First-principles data

GaMg2NaS4 (#82) was studied in r2SCAN, where its net spin moment equals 0.0 Bohr magnetons per atom.
Within PBE, Ir5VZr2B2 (#127) is found to have a net spin moment of 0.0 Bohr magnetons per atom.
Within r2SCAN, InHf3N (#63) is found to have a net spin moment of 0.0 Bohr magnetons per atom.
silver vanadium trioxide (#67) was studied in PBE, where its net spin moment equals 0.0 Bohr magnetons per atom.